{"compound": "CO adsorbed on Al/Co-terminated CoAl(110) precovered with 13.2 Al per nm²", "system": "0.91 nm² cell", "method": "optB88-vdW//rev-vdW-DF2", "remark": "the same calculation in rev-vdW-DF2 missed its lab check on clean surfaces", "adsorption energy (negative if bound) [eV]": -1.38, "change in adsorption energy from the clean surface (positive if weaker) [eV]": 0.84}
{"compound": "gas-phase protolysis MnCp2 + HCOOH → Mn(HCOO)Cp + CpH", "method": "ωB97X-D3(BJ)", "remark": "a ground state's spin is unsure", "Mn-C distance (reacting bond in the first reactant) [Å]": 2.39, "Mn-C Mayer bond order (reacting bond in the first reactant)": 1.41, "Hirshfeld charge on the Mn in the first reactant [e]": 0.37}
{"compound": "the aqueous oxidation of the Si-Si bond of Si(SiH3)2(OH)-SiH3 (a cluster model of silicon) by H2O2", "system": "4 further explicit waters, etchant at 1 mol/L, multistep oxidation", "method": "ωB97M-V/SMD//B3LYP-D4", "remark": "this method missed its lab check; the change with temperature is unreliable", "Gibbs energy barrier at 80 °C (largest rise from the reactants or any minimum reached first) [kJ/mol]": 103.4, "log10 of the Eyring rate per bond in s⁻¹ (80 °C, 1 mol/L of etchant)": -2.4}
{"compound": "ordered Hf₀.₅Zr₀.₅O₂", "space_group": "Pc", "system": "N interstitial (Nᵢ), μ_tot(q = -2) = 1 μB, μ_tot(q = -3) = 0 μB", "method": "HISS", "remark": "one charge is never the lowest (negative U); the same atoms are lower as another defect; the host also self-traps holes; from an extrapolated curve; such barriers missed their lab check, and real ones can be far lower", "classical capture barrier from the configuration-coordinate curves (hole capture at charge -3) [eV]": 0.76}
{"compound": "O vacancy with 2 N in place of 2 O beside it near the interface of orthorhombic HfO2(100) on amorphous SiO2", "system": "in o-HfO₂, 0.7 Å away from interface 1", "method": "HISS", "remark": "one site in one model; a metastable level in HSE06; involves a charge at which two N have bonded as N2 or its anion; includes a wider rearrangement of the stack; its depth differs with its charge; the same calculation in HSE06 missed its lab check", "transition level above valence band of orthorhombic HfO2 (+6/+5) [eV]": 2.19}
{"compound": "aqueous-phase [Fe(NH₂OH)₂(H₂O)₄]2+", "system": "octahedral, quintet, ligand bound by 1 O on N and 1 amine N, protonated at O on N and amine N; ligand, in any protonation state: hydroxylamine", "method": "B3LYP-D4/C-PCM with 12 explicit outer waters", "mean bond length from Fe to the ligand's O on N [Å]": 2.130, "mean bond length from Fe to the ligand's amine N [Å]": 2.243, "mean bond length from Fe to water [Å]": 2.171, "number of hydrogen bonds donated to the outer waters": 9, "number of hydrogen bonds accepted from the outer waters": 6}
{"compound": "wurtzite zinc oxide", "space_group": "P6₃mc", "system": "N replacing O (N_O), neutral defect, S = 1/2, concentration 1 × 10²⁰ cm⁻³, directionally averaged", "method": "r²SCAN + T-matrix and Boltzmann transport", "remark": "this method missed its lab check; leaves out scattering by the defect's spin or reorientation; the change in the bonds probably reaches beyond the atoms calculated", "lattice thermal conductivity at 300 K (free paths limited by boundaries to 20 nm) [W/(m K)]": 10.4, "lattice thermal conductivity at 300 K (free paths limited by boundaries to 100 nm) [W/(m K)]": 20.1, "lattice thermal conductivity at 300 K (free paths limited by boundaries to 1000 nm) [W/(m K)]": 31.9}
{"compound": "SiH₃CH₃/CoSi₂(111) (Si termination, CH₃ precoverage 5.4 nm⁻²)", "system": "in-plane cell area 1.12 nm²", "method": "optB88-vdW//rev-vdW-DF2", "remark": "the same calculation in rev-vdW-DF2 missed its lab check on clean surfaces; the surface itself rearranges", "adsorption energy (negative if bound) [eV]": -0.45, "change in adsorption energy from the clean surface (positive if weaker) [eV]": -0.10}
{"compound": "amorphous Ga-Zn mixed oxide with a molar Ga-to-Zn ratio of 1:5", "system": "O atom (bonded to 1 Ga and 3 Zn at 1.85 to 2.14 Å), defect-free, melt-quenched sample 6", "method": "HSE06 on r²SCAN geometries", "remark": "such values missed their lab check; a learned potential made the glass", "quadrupole coupling C_Q of ¹⁷O [MHz]": -3.54}
{"compound": "NiCl2(10-14)", "system": "ligand transfer Cl* + SiI(CH3)3 → I* + SiCl(CH3)3, which hands I to a top Ni atom (originally bonded to 5 Cl), 1.44 nm² cell", "method": "RPBE//r²SCAN+rVV10", "remark": "not checked against measurements", "adsorption energy before reaction (negative if bound) [eV]": 0.13, "reaction energy (from the separated reactants to the separated products) [eV]": -0.22, "reaction energy (from the separated reactants to the adsorbed products, before desorption) [eV]": 0.78}
{"compound": "single interstitial Ir atom in a-GeSe", "system": "charge state q = 0, lowest-energy site per supercell, averaged over supercells", "method": "PBEsol on r²SCAN geometries", "remark": "not checked against measurements; a learned potential made the glass; charge or spin leaves the guest in some cells; an electronic state is unsure", "solution energy (against bulk Ir) [eV]": -0.61, "solution energy (against a free Ir atom) [eV]": -8.98}
{"compound": "reaction of H₃PO₄ with ScF₂(H₂O)–NHSc(OH)₂(H₂O) (model compound for ScN) that cleaves the Sc–N linkage in aqueous solution", "system": "3 additional explicit waters, etchant concentration 1 mol/L, via initial coordination of the entering group to the metal", "method": "r²SCAN-D4/SMD//B3LYP-D4", "remark": "this method missed its lab check; includes the metal's uptake of water; the metal may hold too few waters; forms with a further bridge, which can be much lower, were left out", "Gibbs energy of the reactant complex relative to the separated reactants (25 °C) [kJ/mol]": -124.1, "Gibbs energy of the first transition state relative to the separated reactants (Sc-O forms, 25 °C) [kJ/mol]": -112.6, "Gibbs energy of the intermediate relative to the separated reactants (with the bond whole and a new group other than water on the metal, 25 °C) [kJ/mol]": -149.0, "Gibbs energy of the second transition state relative to the separated reactants (Sc-N breaks and H transfer, 25 °C) [kJ/mol]": -100.0, "Gibbs energy of the product complex relative to the separated reactants (25 °C) [kJ/mol]": -199.7}
{"compound": "gaseous Si(O)MeF", "system": "name: fluoro(methyl)oxosilicon", "method": "binary-encounter-Bethe (BEB) theory on G0W0 levels//ωB97X-D3(BJ)", "remark": "not checked against measurements", "electron-impact ionization rate coefficient (Maxwellian electrons, kT = 2 eV) [m³/s]": 9.3e-17, "electron-impact ionization rate coefficient (Maxwellian electrons, kT = 3 eV) [m³/s]": 9.8e-16, "electron-impact ionization rate coefficient (Maxwellian electrons, kT = 5 eV) [m³/s]": 7.8e-15, "electron-impact ionization rate coefficient (Maxwellian electrons, kT = 10 eV) [m³/s]": 4.8e-14}
{"compound": "amorphous In-Zn mixed oxide with a molar In-to-Zn ratio of 1:2", "system": "O atom (bonded to 2 In and 2 Zn; 3.04 Å from the defect) at interstitial H (charge +1; as a hydroxyl; nearest metals Zn at 2.4 Å, Zn at 2.5 Å, Zn at 2.6 Å, In at 2.7 Å and Zn at 3.0 Å)", "method": "HSE06 on r²SCAN geometries", "remark": "such values missed their lab check; a learned potential made the glass", "quadrupole coupling C_Q of ¹⁷O [MHz]": -3.43}
{"compound": "4H-SiC", "space_group": "P63mc", "system": "interstitial Ru, 4H polytype, charge +1, spin 1/2, about Cs symmetry, nucleus: Si with 4 C at 1.84 to 1.88 Å, 4.01 Å from the atom with the most spin", "method": "PBEsol on HSE06 geometries", "net spin on the atom (in its Voronoi cell) [electrons]": 0.026}
{"compound": "one N atom replacing one O atom in amorphous In-Ga-Zn oxide (In:Ga:Zn atomic ratio 4:1:1)", "system": "on a threefold-coordinated O site with In neighbors at 2.04, 2.09 and 2.12 Å in the pristine host", "method": "hybrid DFT (HSE06)", "remark": "a learned potential made the glass; not checked against measurements, and a related check on crystals missed; a single hole may be bound too weakly; one site in one model", "transition level below conduction band (+1/0) [eV]": 0.23, "transition level above valence band (+1/0) [eV]": 2.04}
{"compound": "(101̄4) facet of MnCl₂", "system": "reaction Mn* + 2 Cl* + N2H4(g) → Mn vacancy + MnCl2(N2H4)(g) at a top Mn atom (originally bonded to 5 Cl), surface area of 1.58 nm² per cell", "method": "HSE06-D3(BJ)//r²SCAN+rVV10", "remark": "not checked against measurements", "overall reaction energy per atom removed [eV]": 1.89}
{"compound": "Hf₀.₅Zr₀.₅O₂:Ti (Pca2₁, Ti on 12.5% of cation sites)", "system": "-2% biaxial strain relative to the polar phase's (111) plane, lowest-energy orientation for this phase, one Hf₁₄Zr₁₄Ti₄O₆₄ SQS cell", "method": "DFT (LDA)", "remark": "not checked against measurements", "shortest edge of the pseudocubic cell [Å]": 4.928, "middle edge of the pseudocubic cell [Å]": 4.942, "longest edge of the pseudocubic cell [Å]": 5.124}
{"compound": "reaction Al(C₂H₅)₃* → Al(C₂H₅)₂* + C₂H₅* on Al/Ir-terminated IrAl(110) precovered with 9.8 F per nm²", "system": "in-plane cell area 1.02 nm²", "method": "r²SCAN+rVV10//rev-vdW-DF2", "remark": "the same calculation in rev-vdW-DF2 missed its lab check on clean surfaces' barriers; the surface itself rearranges; an adsorbed state may be short-lived; it may split as it lands; the layer has a lower arrangement that the search missed; the saddle has no imaginary mode on a rigid slab; the search may have missed a lower arrangement of the layer; may include a further rebuilding of the surface", "activation barrier from the adsorbed reactant [eV]": 0.02}
{"compound": "gas-phase dissociation Ni(CO)3(NCMe)⁻ (in loosely held pieces) → Ni(CO)2(NCMe)⁻ + CO", "system": "NCMe: acetonitrile", "method": "ωB97M-V//ωB97X-D3(BJ)", "remark": "not checked against measurements; the double hybrid and the other functionals disagree; the ion may have a lower form", "dissociation energy at 0 K [eV]": 1.47}
{"compound": "amorphous In-Ga-Zn oxide (In:Ga:Zn = 4:2:3)", "system": "Zn atom (bonded to 4 O; 3.39 Å from the defect) at an O vacancy with one H 3.7 Å away (charge -1; as H on metal; the missing O was bonded to 1 In, 1 Ga and 2 Zn; the metals nearest to the vacant site are Zn at 1.6 Å, In at 2.0 Å, In at 2.2 Å, Zn at 2.3 Å and Ga at 3.0 Å)", "method": "HSE06 on r²SCAN geometries", "remark": "such values missed their lab check; a learned potential made the glass; it may ionize in a larger cell; metals trap two of the electrons, and in HSE06 such forms are almost never as stable as charge +1; the sign means little, as η is near 1", "quadrupole coupling C_Q of ⁶⁷Zn [MHz]": -15.3}
{"compound": "monoclinic hafnium oxide", "space_group": "P2₁/c", "system": "Mg interstitial (Mgᵢ), net charge +2 e", "method": "DFT (r2SCAN)", "distance from Mg to O (the 4th nearest O) [Å]": 2.01, "stretching force constant between Mg and O (the 4th nearest O) [eV/Å²]": 4.0, "distance from Mg to O (the 5th nearest O) [Å]": 2.08, "stretching force constant between Mg and O (the 5th nearest O) [eV/Å²]": 2.1, "distance from Mg to Hf (the nearest Hf) [Å]": 2.51, "stretching force constant between Mg and Hf (the nearest Hf) [eV/Å²]": 10.1}
{"compound": "CHC(O)CHC(O)O* + O* → CC(O)CHC(O)O* + OH* step on the (111) surface of Pt", "method": "rev-vdW-DF2", "C-H distance in the transition state (breaking bond) [Å]": 1.36, "H-O distance in the transition state (forming bond) [Å]": 1.25, "magnitude of the transition state's imaginary frequency (rigid slab) [cm-1]": 1495, "net Bader charge on the adsorbate in the transition state [e]": -1.24, "zero-point correction to the forward barrier [eV]": -0.16}
{"compound": "bare (101̄0) face of AlN", "system": "surface Al atom (bonded to 3 N, and to F of the adsorbate; 0.2 Å above the adsorbate-free surface's top heavy atom) beside reacted MoF6 (split into F4Mo (on Al and N) and 2 × F (on Al)), coverage 1.08 × 10¹⁴ cm⁻²", "method": "PBEsol ΔSCF on r²SCAN+rVV10 geometries", "remark": "its lab check passed, but had no case like this; other products may be lower", "core-level Al 2p3/2 binding-energy shift (relative to the substrate's own line) [eV]": -0.19}
{"compound": "Zn(C2H5)2 adsorbed on Rh(111) precovered with 5.0 C2H5 per nm²", "system": "1.01 nm² cell", "method": "rev-vdW-DF2", "remark": "this method missed its lab check on clean surfaces; an adsorbed state may be short-lived; only a state on top of the layer, and a chemisorbed one may have been missed", "adsorption energy (negative if bound) [eV]": -0.54}
{"compound": "amorphous In-Ga mixed oxide with a molar In-to-Ga ratio of 2:1", "system": "In atom (bonded to 6 O at 2.00 to 2.56 Å), defect-free, melt-quenched sample 8", "method": "DFT (r2SCAN)", "remark": "such values missed their lab check, which had only other elements; a learned potential made the glass", "quadrupole coupling C_Q of ¹¹⁵In [MHz]": -281, "field-gradient asymmetry η": 0.16}
{"compound": "reaction Al(N(CH3)2)(dmap)* → Al(dmap)* + N(CH3)2* on Al-terminated NiAl(100)", "system": "dmap: 1-dimethylamino-2-propoxide", "method": "harmonic transition-state theory on RPBE//rev-vdW-DF2", "log10 of the forward rate constant in s⁻¹ (200 °C)": 7.9, "log10 of the forward rate constant in s⁻¹ (300 °C)": 8.9, "log10 of the forward rate constant in s⁻¹ (400 °C)": 9.6, "log10 of the backward rate constant in s⁻¹ (300 °C, per site at unit coverages)": 4.5}
{"compound": "Pt/W(110) (single adatom, 3% biaxial compression)", "method": "DFT-PBEsol", "remark": "the same calculation in r2SCAN+rVV10 missed its lab check on metal adatoms", "adsorption energy from the free atom (negative if bound) [eV]": -7.046}
{"compound": "interstitial H in amorphous In-Si oxide (In:Si = 14:1)", "method": "HISS", "remark": "a learned potential made the glass; not checked against measurements", "standard deviation over sites of the lowest single-hop barrier (charge +1, the proton moves to another O) [eV]": 0.16}
{"compound": "vacancy on the Si site with added H near the HfSiO₄/Si(001) interface", "system": "3.1 Å inside the Si from interface 1, where its top (001) surface meets HfSiO₄", "method": "DFT (r2SCAN)", "remark": "one site in one model; this method missed its lab check", "Si-H bond length (charge state 0) [Å]": 1.506, "harmonic Si-H stretch wavenumber (charge state 0) [cm-1]": 2063, "anharmonic Si-H stretch wavenumber (charge state 0) [cm-1]": 1974, "harmonic Si-D stretch wavenumber (charge state 0) [cm-1]": 1484, "anharmonic Si-D stretch wavenumber (charge state 0) [cm-1]": 1438}
{"compound": "Ge(111) surface with H termination", "system": "reaction GeH4(g) + H* → GeH3* + H2(g) (exchange with a surface group; the molecule's Ge atom gives one of its own H atoms to the leaving group, and takes the surface's) at a surface Ge atom, A = 1.25 nm² per surface cell", "method": "HSE06-D3(BJ)//r²SCAN+rVV10", "remark": "not checked against measurements", "activation barrier (from the adsorbed state) [eV]": 2.14, "transition-state energy (relative to the separated reactants) [eV]": 1.93, "reverse barrier (from the adsorbed products) [eV]": 2.52, "overall barrier (largest rise from any state to a later one, desorption included) [eV]": 2.14}
{"compound": "water-induced Si–H scission in the Si model cluster Si(SiH₃)₃-H under aqueous conditions", "system": "1 extra explicit H2O, pure water with no added etchant, direct, adduct-free", "method": "LC-ωPBE-D3(BJ)/SMD//B3LYP-D4", "remark": "this method missed its lab check; the change with temperature is unreliable", "log10 of the Eyring rate per bond in s⁻¹ (80 °C, in pure water)": -15.1, "log10 of the Eyring rate per bond in s⁻¹ (160 °C, in pure water)": -11.3}